| Compound | Symmetry | System | Method | Remark | Result |
|---|---|---|---|---|---|
| Na2Fe2OSe2 | I4/mmm, tetragonal | T = 300 K | r2SCAN | - | cubic anharmonicity of the forces at classical thermal amplitudes as a percentage of the harmonic term 22; Γ_4ph as a percentage of Γ_total for heat-carrying phonons 15; percentage contribution of tunneling to thermal conductivity 5 |
| SrYCuTe2Se | Cmcm | holes | r²SCAN with spin–orbit coupling | The undoped crystal's own electrons and holes change the coefficient by 10 μV/K or more up to 10¹⁸ per cm³ at 900 K, and the second set's often at heavier doping and lower temperature too. Those values hang on the gap, and on giving electrons and holes the same relaxation time. r2SCAN usually makes a gap too narrow. HSE06 gives these bands a gap of 1.10 eV | maximum power factor divided by relaxation time at 300 K with a Seebeck coefficient magnitude of at least 100 μV/K 4.6 ×10¹⁰ W/(m K² s) |
| RbGdSe2 | R-3m | at 600 K | r²SCAN+rVV10 | - | median free path of the heat carriers 8.4 nm; κ-weighted median phonon speed 1.7 km s⁻¹; median lifetime of heat-carrying phonons 4.8 ps |
| Sr(IO3)2·H2O | C2/c, monoclinic | - | r2SCAN | has imaginary modes | electronic contribution to the dielectric constant 3.30; phonon contribution to the static permittivity 7.51; refractive index 1.82; optical birefringence 0.113; reflectivity below the band gap 0.084; α_el 17.3 Å³ per formula unit |